First-principles data

amorphous In-Ga oxide (In:Ga = 2:1), In atom (bonded to 6 O; 3.96 Å from the defect) at an O vacancy holding one H (charge +1; as H on metal; the missing O was bonded to 2 In and 1 Ga; nearest metals Ga at 1.9 Å, In at 2.0 Å, In at 2.1 Å, Ga at 3.4 Å and In at 3.6 Å) / LAK on r²SCAN geometries (remark: such values missed their lab check, which had only other elements; a learned potential made the glass) / ¹¹⁵In nuclear quadrupole coupling constant (C_Q): -236 MHz
a-In–Ga–Zn–O with cation ratio In:Ga:Zn = 1:2:1, O atom (bonded to 1 In and 2 Ga; 2.99 Å from the defect) at interstitial H (charge -1; as H on metal; nearest metals Zn at 1.7 Å, In at 2.0 Å, In at 2.6 Å, Zn at 3.0 Å and Ga at 3.1 Å) / DFT-r2SCAN (remark: such values missed their lab check; a learned potential made the glass; usually not the lowest form at this charge) / ¹⁷O C_Q: 4.71 MHz / asymmetry ηQ of the quadrupole coupling tensor: 0.66
Si-terminated IrSi(011) slab (axes b < a < c) carrying adsorbed SiH3F / optB88-vdW//rev-vdW-DF2 (remark: the same calculation in rev-vdW-DF2 missed its lab check; some starts fell apart, so it may be short-lived) / energy of adsorption (negative = exothermic): -0.30 eV / energy of formation from HF(g), SiH4(g) and H2(g): -1.47 eV
beta-Si3N4, O substitutional on N (O_N), nitrogen site having 3 silicon neighbours, mean distance 1.74 Å, excess of spin-up over spin-down worth 1 μB at charge -2 and 0 μB at charge -3, charge -2 relaxed to a metastable form / DD-r²SCAN (remark: it has rearranged away from the named sites; one charge is never the lowest (negative U)) / (−2/−3) thermodynamic transition level above the valence band edge: 4.27 eV / (−2/−3) thermodynamic transition level below the conduction band edge: 2.68 eV
wurtzite GaN with Zn on 2.08% of the cation sites and O on 2.08% of the anion sites, stress-free, one quasi-random Ga47ZnN47O cell, single domain / DFT-PBEsol (remark: the same calculation in r2SCAN+rVV10 missed its lab check) / piezoelectric coefficient d33: 2.7 pm/V / piezoelectric coefficient d31: -1.5 pm/V / piezoelectric coefficient d15: -3.3 pm/V / thin-film piezoelectric coefficient d33,f along c, substrate-clamped: 2.01 pm/V
wurtzite GaN with Ca on 16.7% of the cation sites and Hf on 16.7% of the cation sites, stress-free, one quasi-random Ga32Ca8Hf8N48 cell / DFT-HSE06 (remark: the same calculation in r2SCAN+rVV10 missed its lab check) / high-frequency relative permittivity ε∞ perpendicular to c: 5.37 / optical dielectric constant along the c-axis: 5.48
reaction cyclo[C(CH3)(O)CHCHCHCH]* → (MeCp)* + O* on Ir(211) / harmonic transition-state theory on rev-vdW-DF2 (remark: this method missed its lab check on barriers) / log10(k1/s⁻¹), forward step, T = 200 °C: 2.1 / log10(k1/s⁻¹), forward step, T = 300 °C: 4.0 / log10(k1/s⁻¹), forward step, T = 400 °C: 5.4 / log10 of the reverse rate constant in s⁻¹ at 300 °C, per site at unit coverages: -4.7
decomposition of adsorbed CHCC to adsorbed CHC and adsorbed atomic carbon on Al/Sc-terminated Al3Sc(111) / rev-vdW-DF2 (remark: a much lower path may exist) / d(C–C) at the saddle point for the bond being cleaved: 1.88 Å / imaginary frequency of the transition state (magnitude, rigid slab): 223 cm-1 / total net Bader charge of the adsorbed species in the TS geometry: -4.93 e / ZPE correction to Ea,fwd: -0.09 eV
V3S in I-42m, tetragonal, r2SCAN-optimized geometry / LAK / ⟨vF⟩: 1.76 ×10⁵ m/s
a-InGaZnO4 (cooling rate 270 K/ps), O atom (bonded to 1 In, 1 Ga and 1 Zn at 1.92 to 2.08 Å), pristine structure from quench run 8 / DFT-r2SCAN (remark: such values missed their lab check; a learned potential made the glass) / ¹⁷O C_Q: 3.94 MHz / asymmetry ηQ of the quadrupole coupling tensor: 0.60
Rh in Fm-3m, cubic, [111] compression with full transverse and shear relaxation / DFT-r2SCAN (remark: run without spin, though a magnetic state lies lower at the highest stress; past the first instability in r2SCAN) / length of the most stretched Rh–Rh bond at 17% compressive strain: 2.948 Å / length of the most stretched Rh–Rh bond at 18% compressive strain: 3.007 Å
bare Pt(111), reaction Hf(NMe2)4 → C8H23HfN4* + H* (by C-H scission; Hf(NMe2)4 = tetrakis(dimethylamido)hafnium) at a full inhibitor layer of (dimethylamino)trimethylsilane (bound by SiMe3(NMe2) → SiC5H14N* + ½ H2; 1.8 per nm²), less one molecule per cell,, 1.67 nm² cell, gas at 10 Pa / transition-state theory on optB88-vdW//r²SCAN+rVV10 (remark: not checked against measurements; assumes that the H is carried off; with estimated vibrations) / log10(r_net / s⁻¹) per site at 150 °C, competing reactions neglected: 4.0 / log10(r_net / s⁻¹) per site at 250 °C, competing reactions neglected: 4.1 / log10(r_net / s⁻¹) per site at 350 °C, competing reactions neglected: 4.0
elementary step SiF3N(CH3)2* → SiF2N(CH3)2* + F* on Si-terminated MoSi2(10-11) (hexagonal phase) / r²SCAN+rVV10//rev-vdW-DF2 (remark: the same calculation in rev-vdW-DF2 missed its lab check) / activation energy from the adsorbed reactant: 0.99 eV / TS energy vs. gas-phase reactant: 0.44 eV
added Ru atom in a-Zn2SiO4, charge state +2, averaged over the lowest-energy site in each cell / DFT-r2SCAN (remark: this method missed its lab check; a learned potential made the glass) / nearest-neighbor distance of Ru: 1.99 Å
Cl-adsorbed Ru(0001) (θ = 15.9 Cl/nm², initially adsorbate-free surface), cell area 0.76 nm² / rev-vdW-DF2//r²SCAN+rVV10 (remark: a rebuilt layer, which a real surface needn't reach; r2SCAN+rVV10 missed its lab check on level shifts) / Φ: 6.68 eV / shift in work function (ΔΦ) caused by the surface modification: 1.45 eV
2H-MoSe2 in P63/mmc, hexagonal, F substitutional on Se (F_Se), each chemical potential set to the energy per atom of the pure element / DFT-HSE06 (remark: not checked against measurements) / E_form (EF at midgap): -0.51 eV / stable charge state q at midgap EF: 0.00 e / E_f(q = +1, EF = E_VBM): -1.09 eV / E_f(q = 0, EF = E_VBM): -0.51 eV